Computed values

Crystal	Space group	System	Theory	Remark	Result
Mn at the grain boundary of a Σ3 (112)[1-10] symmetric tilt bicrystal of fcc Rh	-	substituting for Rh, 2.83 solute atoms per nm²	r2SCAN + Landauer transport	this method missed its lab check on pure metals' clean boundaries; the solute hardly binds there; the solute's site lies off the boundary plane; what a magnetic solute adds depends strongly on the functional; may not be converged	RA_doped − RA_clean 0.11 fΩ m²; RA product 0.478 fΩ m²; mean reflection coefficient for electrons 52.5 %; area-normalised Landauer conductance, G/A 1.099 ×10¹⁵ S/m²
amorphous In-Ga oxide (In:Ga = 1:1)	-	Ga atom (bonded to 5 O at 1.84 to 2.01 Å), defect-free, quenched sample 6	r2SCAN meta-GGA	such values missed their lab check; a learned potential made the glass; the sign means little, as η is near 1	⁷¹Ga quadrupolar coupling constant C_Q -14.1 MHz; η (EFG) 0.91
polar orthorhombic (Pca21) ZrO2 with Ce on 12.5% of the cation sites	-	clamped to the polar phase's (111) plane at +2% biaxial strain, in its own lowest orientation, one quasi-random Zr28Ce4O64 cell	HSE06 on r2SCAN+rVV10 geometries	not checked against measurements	shift of the highest occupied level from its position in the polar Pca2_1 film, using anion alignment 0.00 eV; conduction-band-minimum shift from the polar Pca21 film's value, anion-aligned 0.00 eV
3C-SiC	F-43m	interstitial Cr, charge +1, 5 unpaired electrons, no free-carrier scattering	HSE06 (partly with r2SCAN force constants) + T-matrix and Boltzmann transport	the same calculation in r2SCAN missed its lab check on dopants that give free carriers; the defect's scattering is probably a little low; leaves out scattering by the defect's spin or reorientation; may not be converged in the phonon mesh	κ_lat(300 K) at a defect concentration of 1×10¹⁷ cm⁻³ 539 W/(m K); lattice component of the thermal conductivity at 300 K with 1 × 10¹⁸ defects per cm³ 523 W/(m K); lattice thermal conductivity at 300 K for a defect concentration of 1 × 10¹⁹ cm⁻³ 424 W/(m K); κ_ph (T = 300 K, N_def = 1 × 10²⁰ cm⁻³) 227 W/(m K)
cubic Y2O3	Ia-3	Si on Y's site next to Si on Y's site, charge +2, C1 symmetry, local vibrational mode: the highest of 8	r2SCAN meta-GGA	its lab check passed, but had no case like this	harmonic isotope shift for ²⁸Si → ³⁰Si at both Si atoms of the defect -9.5 cm-1; harmonic wavenumber shift Δν for ¹⁸O-for-¹⁶O substitution at one oxygen atom 1.66 Å from the defect's silicon -15.0 cm-1
a-InGaO (In:Ga = 2:1)	-	H atom (of a hydroxyl; nearest O at 0.982 and 1.83 Å; its O has In at 2.10 Å (which has 6 O), In at 2.12 Å (6 O)) at interstitial H (charge +1; as a hydroxyl; nearest metals In at 2.5 Å, In at 2.5 Å, In at 2.6 Å, In at 2.9 Å and Ga at 3.0 Å)	r2SCAN meta-GGA	such values missed their lab check, which had only other elements; a learned potential made the glass	C_Q(²H) 0.237 MHz; η (EFG) 0.07
ZrC	Fm-3m	Li migration by the interstitial mechanism	PBEsol on r2SCAN geometries	not checked against measurements	3D migration barrier 1.46 eV; dissolution energy of Li at the rate-limiting saddle point (reference: bulk lithium) 4.68 eV
•Si≡Si3 defect near the Al2O3/Si(001) interface	-	0.5 Å into the Si from interface 2, the lower (001) face of Si against Al2O3, total charge 0, reaction: Si-H + H′2 → Si-H′ + HH′	r2SCAN+rVV10	one path at one site in one model; the same calculation in HSE06 missed its lab check	E_rel of the initial state (ref. charge-neutral passivated site alone and free H2) -0.04 eV; transition state (TS) energy with the non-interacting neutral passivated defect and H2 gas molecule as the reference 2.54 eV; final-state energy relative to the isolated neutral passivated site and gas-phase H2 0.07 eV
Co substituting for Si at the coherent interface of C54 TiSi2(001) with O-terminated α-quartz SiO2(0001)	-	one solute atom per 0.59 nm², matched at 1:1 surface cells, rotated by 0.1°, SiO2 strained by -2.9% and -3.4%, with a the shortest axis and c the longest	r2SCAN meta-GGA	not checked against measurements; an idealized interface, with no sites tried inside the SiO2; may depend strongly on the coverage; the host has moments that may be an artifact; the conductor would break within itself first; the fracture surfaces are metastable; the bare oxygen-rich face may have a lower form	free-surface segregation energy (substitutional, bulk TiSi2 reference, solute on the TiSi2 fracture face, negative = binding) -2.31 eV
the aqueous cleavage of the Si-O bond of Si(OSiH3)(OH)2-OH (a cluster model of SiO2) by two HF	-	3 further explicit waters, etchant at 1 mol/L, its parts already together, associative path	B3LYP-D4/C-PCM	this method missed its lab check	ΔG at 25 °C from the lower to the upper of the two points defining the ωB97M-V barrier 62.1 kJ/mol
ordered Ge0.25Si0.75	No. 115	magnesium on the silicon site, an ordered alloy, on the 2g site with 2 Si + 2 Ge neighbours at a mean 2.38 Å	G₀W₀@r2SCAN + r2SCAN relaxation energies	a charge may not be stable; not converged with the cell's size; not checked against measurements	charge-state transition level (-/2-) referenced to the VBM 0.76 eV
reaction Sc(CH3C(O)CHC(CH2)O)(acac)2* → Sc(acac)2* + CH3C(O)CHC(CH2)O* on Sc/Si-terminated ScSi(010) (axes c < a < b)	-	acac: acetylacetonate	harmonic transition-state theory on RPBE//rev-vdW-DF2	the saddle has no imaginary mode on a rigid slab	200 °C forward rate constant, log10(k/s⁻¹) 6.3; 300 °C forward rate constant, log10(k/s⁻¹) 7.4; 400 °C forward rate constant, log10(k/s⁻¹) 8.2; lg(k_rev/s⁻¹) at 300 °C, site-normalised, unit coverages -0.8